First-principles data

| Crystal | Symmetry | System | Functional | Result |
|---|---|---|---|---|
| RhSbV | F-43m | neutral vacant vanadium site (Va_V), periodic cell with 24 atoms | PBEsol+DMFT | maximum PM-phase persistent d-shell moment 0.719 μ_B; max. instantaneous d moment 2.054 μ_B |
| Ca3CoMnO6 | R-3c | - | PBEsol+DMFT | maximum PM-phase persistent d-shell moment 2.926 μ_B; max. instantaneous d moment 3.113 μ_B |
| Ta2WVS8 | Pmm2 | P substituting for S (next to 1 Ta and 2 V), 1 in 16 | PBEsol+DMFT | maximum PM-phase persistent d-shell moment 0.692 μ_B; max. instantaneous d moment 1.893 μ_B |
| S3SeVW | P3m1 | antimony at the sulfur position (Sb_S) (site 1 of 6), sublattice concentration 1/18 | PBEsol+DMFT | maximum PM-phase persistent d-shell moment 0.543 μ_B; max. instantaneous d moment 1.860 μ_B |
| hexagonal FeGe | P6/mmm | (10-11)-oriented surface, t_film = 7.7 Å | PBEsol+DMFT | maximum PM-phase persistent d-shell moment 1.250 μ_B; max. instantaneous d moment 2.058 μ_B; quasiparticle mass enhancement 2.686 |
| CoFeGa2 | P4/mmm | neutral vacant iron site (VFe), periodic cell with 32 atoms | PBEsol+DMFT | maximum PM-phase persistent d-shell moment 0.974 μ_B; max. instantaneous d moment 1.909 μ_B |
| Ga3Ir4Mn | I4/mmm | iron at the manganese position (FeMn), sublattice concentration 1/4 | PBEsol+DMFT | maximum PM-phase persistent d-shell moment 3.856 μ_B; max. instantaneous d moment 3.973 μ_B |
| AuFe4Zr | F-43m | manganese at the iron position (MnFe), sublattice concentration 1/16 | PBEsol+DMFT | maximum PM-phase persistent d-shell moment 2.943 μ_B; max. instantaneous d moment 3.270 μ_B |
| CoCr2Ni5 | I4/mmm | - | PBEsol+DMFT | maximum PM-phase persistent d-shell moment 2.128 μ_B; max. instantaneous d moment 2.838 μ_B |
| IrRh6Co7 | P3m1 | Ru substituting for Co (site 4 of 7), 14.3% Ru | PBEsol+DMFT | maximum PM-phase persistent d-shell moment 1.123 μ_B; max. instantaneous d moment 1.786 μ_B |
| Fe2PtNi | I4/mmm | (100) surface, 7.3 Å film | PBEsol+DMFT | maximum PM-phase persistent d-shell moment 2.856 μ_B; max. instantaneous d moment 2.975 μ_B |
| BC4CuN4 | P-43m | - | PBEsol+DMFT | maximum PM-phase persistent d-shell moment 0.002 μ_B; max. instantaneous d moment 0.322 μ_B |
| Co5Ge3 | P6_3/mcm | - | PBEsol+DMFT | maximum PM-phase persistent d-shell moment 0.418 μ_B; max. instantaneous d moment 1.437 μ_B; quasiparticle mass enhancement 1.774 |
| RuSiTi | P-62m | - | PBEsol+DMFT | maximum PM-phase persistent d-shell moment 0.096 μ_B; max. instantaneous d moment 1.577 μ_B; quasiparticle mass enhancement 1.155 |
| Mn2SnS6 | C2/m | neutral S vacancy (next to 3 Mn), 27-atom cell | PBEsol+DMFT | maximum PM-phase persistent d-shell moment 3.840 μ_B; max. instantaneous d moment 3.980 μ_B |
| MnSn2 | I4/mcm | ruthenium at the manganese position (RuMn), 25% Ru doping | PBEsol+DMFT | maximum PM-phase persistent d-shell moment 3.055 μ_B; max. instantaneous d moment 3.296 μ_B |